Simulation summary

Ru [P63/mmc], Mn-H pair (Mn on Ru's site and interstitial H), 96-site supercell, 1.91 Å apart, sharing 4 host neighbours, H beside 5 Ru / RPBE on rescaled r2SCAN geometries (remark: not checked against measurements; the functionals find different magnetic states) / Eb (positive if bound): 0.092 eV